{"formula": "RbNd2CuS4", "sg": "Cmcm", "xc": "HSE06 hybrid DFT", "remark": "4f levels left out", "computed least direct gap [eV]": 1.86, "computed band gap with spin-orbit coupling [eV]": 1.77}
{"formula": "sulvanite-type Cu3VSe4", "xc": "HSE06 hybrid DFT", "computed least direct gap [eV]": 2.07, "density [g/cm³]": 5.09, "energy above competing phases [meV/atom]": -74}
{"formula": "Na9ScMo6O24", "sg": "R-3", "xc": "HSE06 hybrid DFT", "computed least direct gap [eV]": 5.74}
{"formula": "Sr2TmGaSe5", "sg": "Cmc21", "xc": "HSE06 hybrid DFT", "remark": "4f levels left out", "computed least direct gap [eV]": 2.11}
{"formula": "HoCuSeS", "sg": "P3m1", "xc": "HSE06 hybrid DFT", "remark": "4f levels left out", "computed least direct gap [eV]": 2.79}
{"formula": "Tl16Hg7RuTe16", "sg": "P1", "xc": "HSE06 hybrid DFT", "computed least direct gap [eV]": 0.91}
{"formula": "LaMoO4", "sg": "C2/c", "xc": "HSE06 hybrid DFT", "computed least direct gap [eV]": 1.43, "density [g/cm³]": 6.06}
{"formula": "chalcopyrite AgInS2", "sg": "I-42d", "expt.": "band gap = 1.9 eV (chalcopyrite), band gap = 1.87 eV (tetragonal chalcopyrite), density = 5 g/cm³ (chalcopyrite, low-temperature form)", "xc": "HSE06+D3", "computed least direct gap [eV]": 1.56, "computed band gap with spin-orbit coupling [eV]": 1.55, "density [g/cm³]": 5.02, "energy above competing phases [meV/atom]": -17}